Calculated properties

DFT-PBEsol gives antisite disorder in IrAl (Pm-3m) (long-range order parameter 0.51, where 1 is ordered and 0 random) (remark: the lattice partly rebuilt itself on relaxing; a cell changed shape, which a film might not allow; not fully relaxed) a typical spacing from one aluminum atom to the closest other aluminum atom of 2.67 Å, a typical nearest-neighbor distance from Al to Ir of 2.51 Å and a typical spacing from one iridium atom to the closest other iridium atom of 2.72 Å.
DFT-PBEsol predicts that randomly placed Al vacancies in Mo3Al (Pm-3n) (3.1 per 100 lattice sites, or 12% of the Al sites) has a typical spacing from one aluminum atom to the closest other aluminum atom of 4.20 Å, a typical nearest-neighbor distance from Al to Mo of 2.72 Å and a typical spacing from one molybdenum atom to the closest other molybdenum atom of 2.44 Å.
DFT-PBEsol gives antisite mixing between the sublattices of nickel monoaluminide (Pm3̄m, cubic) (chemical long-range order 0.00 on a scale from 0 for random to 1 for ordered) (remark: the lattice partly rebuilt itself on relaxing; a cell changed shape, which a film might not allow) a typical spacing from one aluminum atom to the closest other aluminum atom of 2.61 Å, a typical nearest-neighbor distance from Al to Ni of 2.39 Å and a typical spacing from one nickel atom to the closest other nickel atom of 2.48 Å.